Formula	Symmetry	System	Method	Remark	Result
HfRhGe	Pnma, no. 62	DFT-r2SCAN optimised structure, b_0 < a_0 < c_0	PBEsol + Boltzmann transport with a constant relaxation time	the same calculation in r2SCAN missed its lab check on Hall coefficients for a constant mean free path	ordinary low-field Hall coefficient R_H for B ∥ a at 295 K (negative for electrons) 0.123 ×10⁻¹⁰ m³/C; ordinary R_H (B ∥ b, B → 0, 295 K) 2.46 ×10⁻¹⁰ m³/C; ordinary Hall resistivity per unit field ρ_H/B at 295 K for weak B along c (negative for electron-like conduction) 1.87 ×10⁻¹⁰ m³/C; ordinary ⟨R_H⟩ (295 K, B → 0, orientation average) 1.49 ×10⁻¹⁰ m³/C
tungsten segregated at the Ru(0001)∥N-terminated wz-AlN(000-1) coincidence interface	-	Γ = 1/0.76 atoms/nm², 4:3 interface supercell, twisted by 30°, AlN lattice strained 0.5% and 0.5%	RPBE	the same calculation in r2SCAN missed its lab check; an idealized interface, with no sites tried inside the AlN	solute-induced change in the work of separation per solute atom in the Rice-Wang model, solute on the Ru side after fracture (negative = embrittling) 0.03 eV
Zn(C2H5)2Cl(a) → Zn(C2H5)Cl(a) + C2H5(a) on the ruthenium (0001) surface	-	-	harmonic transition-state theory on optB88-vdW//rev-vdW-DF2	the same calculation in rev-vdW-DF2 missed its lab check on barriers; a reactant or product has no intact minimum; further bonds break past the saddle	log10 of the forward rate coefficient in s⁻¹ at 200 °C 12.6; log10 of the forward rate coefficient in s⁻¹ at 300 °C 12.7; log10 of the forward rate coefficient in s⁻¹ at 400 °C 12.7
amorphous form of Ga2O3	-	O atom (bonded to 3 Ga; 3.45 Å from the defect) at interstitial H (charge -1; as a hydroxyl; nearest metals Ga at 2.4 Å, Ga at 2.5 Å, Ga at 2.5 Å, Ga at 2.6 Å and Ga at 2.7 Å)	LAK on r2SCAN geometries	such values missed their lab check; a learned potential made the glass; metals trap two of the electrons, and in HSE06 such forms are almost never as stable as charge +1; includes a lasting rearrangement of the glass	C_Q(¹⁷O) -3.70 MHz
amorphous mixed oxide of indium, gallium and zinc in the atomic proportions 3:1:1	-	In atom (neighbours O at 2.02, 2.03, 2.09 and 2.16 Å; nearest metal In at 3.23 Å; 2.1 Å from the defect) at an O vacancy (charge +2; the missing O was bonded to 3 In; nearest metals In at 2.1 Å, In at 2.2 Å, In at 2.3 Å, In at 3.2 Å and In at 3.3 Å)	DFT (r2SCAN)	such values missed their lab check, which had only other elements; a learned potential made the glass	¹¹⁵In C_Q 314 MHz; EFG asymmetry parameter η 0.68
rhodium aluminide (RhAl)	Pm-3m, no. 221	V_Rh–C complex, C adjacent to 4 Al and 1 Rh	DFT (r2SCAN)	-	shortest C-Al interatomic distance 2.00 angstrom; shortest C-Rh interatomic distance 2.11 angstrom; distance from C to the nearest ideal Rh lattice site (vacant) 1.14 angstrom
one Ta atom on free-standing monolayer 1T-HfSe2 with two Se vacancies, one in each face and as close as they can be	-	where it lands	r2SCAN+rVV10	-	Q_B(Ta) 0.00 e; nearest-neighbor Ta–Se distance 2.53 angstrom; nearest-neighbor Ta–Hf distance 2.79 angstrom
zinc-blende InP	F-43m	N migration by the vacancy mechanism, path: the lowest for long-range travel, on P's site, paired with a vacancy of P, charge +1	hybrid DFT (HSE06)	-	activation barrier for hopping 2.64 eV
the reaction WOCl4* + B* → WOCl3* + BCl* on W(110)	-	-	harmonic transition-state theory on RPBE//rev-vdW-DF2	the barrier may be far too high, as the path may not begin at the reactant's lowest pose	log10 k_fwd (s⁻¹ per site, unit coverages) at 200 °C 5.6; log10 k_fwd (s⁻¹ per site, unit coverages) at 300 °C 6.9; log10 k_fwd (s⁻¹ per site, unit coverages) at 400 °C 7.7; log₁₀(k_−1/s⁻¹), reverse step, per site with θ = 1 for each reacting adsorbate, T = 300 °C -3.6
initially unpassivated molybdenum (110) surface with nitrogen adsorbed to an areal density of 1.2 atoms/nm²	-	removal of one surface atom as Mo(g), simulation cell with a 0.84 nm² cross-section parallel to the surface	r2SCAN+rVV10	not checked against measurements; an upper bound	removal energy at the easiest site found, with any ligands taken from the surface 7.42 eV
gas-phase decomposition of the ZrCl3(OCH2CF3)⁻ anion to OCH2CF3⁻ and neutral ZrCl3	-	-	ωB97M-V//ωB97X-D3(BJ)	not checked against measurements	ΔE of dissociation at 0 K 3.87 eV
atomic H adsorbed on Al-terminated θ-CuAl2(001) precovered with 4.1 CH3 per nm²	-	1.46 nm² cell	rev-vdW-DF2	the surface itself rearranges	shortest adsorbate-to-substrate H–Al bond distance 1.65 angstrom
Si dangling bond back-bonded to three C atoms near the Al2O3/4H-SiC(0001) interface	-	0.9 Å into the 4H-SiC from interface 1, the Si face, (0001), of 4H-SiC against Al2O3, total charge +1, reaction: Si-H + H on an anion → bare Si + H2	HISS	one path at one site in one model; the H2 is bound to the site; a doubtful saddle; no saddle lies above both ends; the same calculation in HSE06 missed its lab check	energy of the transition state relative to the neutral dangling bond alone, H2 in the gas and a hole at the valence edge of 4H-SiC -1.83 eV
wurtzite ZnO	P63mc	Au on Zn's site, charge 0, spin 1/2, about Cs symmetry, nucleus: O with 3 Zn at 1.94 to 2.02 Å and 1 Au at 2.04 Å, 2.04 Å from the atom with the most spin, mean of 2 alike	DD-PBE0 on HSE06 geometries	-	¹⁷O A_iso -10.7 MHz; electron–nuclear dipolar coupling constant T for ¹⁷O (A∥ = A_iso + 2T) -15.9 MHz; eQV_zz/h at the ¹⁷O nucleus -3.40 MHz; net unpaired spin inside the atomic Voronoi polyhedron 0.090 electrons
ZrIr	Cmcm	r2SCAN structure, axes a < c < b	PBEsol + Boltzmann transport with a constant relaxation time	the same calculation in r2SCAN missed its lab check on Hall coefficients for a constant mean free path; a component's sign depends on the scattering that is assumed; so anisotropic that a polycrystal's value can lie far from the mean	ordinary low-field Hall coefficient R_H for B ∥ a at 295 K (negative for electrons) 12.3 ×10⁻¹⁰ m³/C; ordinary R_H (B ∥ b, B → 0, 295 K) -0.710 ×10⁻¹⁰ m³/C; ordinary Hall resistivity per unit field ρ_H/B at 295 K for weak B along c (negative for electron-like conduction) 2.95 ×10⁻¹⁰ m³/C; ordinary ⟨R_H⟩ (295 K, B → 0, orientation average) 4.86 ×10⁻¹⁰ m³/C
bare rutile TiO2(110)	-	etch step HCl(g) → Cl (on 1 Ti) + H (on 1 O) (HCl splitting its H-Cl bond, starting over Ti and O), 1.15 nm² cell	r2SCAN+rVV10	sensitive to the slab's thickness	ΔZPE of reaction (separated reactants → product) 0.13 eV